orthorhombic Li2GeTe3 (space group Imm2) by HSE => theoretical minimum vertical band gap 0.744 eV
rhombohedral PbNiH6 (space group R-3m), -1.2% equibiaxial strain in (10-10) by TPSSh => theoretical minimum vertical band gap 3.135 eV
C16H4Cl4N4 (space group P-1), +1% biaxial strain in the (010) plane by GW (G0W0 from HSE06) => theoretical minimum vertical band gap 3.363 eV
triclinic C38H52N2Te2 (space group P-1) by vdW-DF-cx => theoretical minimum vertical band gap 1.634 eV
AuCuCl6 (space group R-3) by HSE (remark: doubtful) => theoretical minimum vertical band gap 0.724 eV
orthorhombic AlIn4P4Sb (space group Imm2) by HSEsol => theoretical minimum vertical band gap 0.922 eV, median optical transition energy 4.519 eV
rhombohedral AlIn6P7 (space group R3m) by HSE => theoretical minimum vertical band gap 1.628 eV
In2TiS3 (space group P21/m), on the lattice of In2TiSe3 by r2SCAN+rVV10 (remark: doubtful: the gap is so narrow that the bands may be crossed or inverted) => theoretical minimum vertical band gap 0.128 eV
ScAl3N4 (space group R3m) by r²SCAN => theoretical minimum vertical band gap 3.657 eV
WMo2S4Se2 (space group P3m1) by GFN1-xTB (tight binding) (remark: doubtful: it relaxed to a cell whose proportions differ from the given one's by over 8%) => theoretical minimum vertical band gap 0.376 eV
orthorhombic cesium lead bromide by HSE => theoretical minimum vertical band gap 3.868 eV, median optical transition energy 6.947 eV
rhombohedral CeNF (space group R-3m) by HSE => theoretical minimum vertical band gap 2.260 eV, hole effective mass (harmonic mean over directions) 1.205 m_0, Voigt–Reuss–Hill shear modulus 62.44 GPa, E_Hill 161.7 GPa, elastic modulus C11 218.8 GPa, elastic modulus C12 93.70 GPa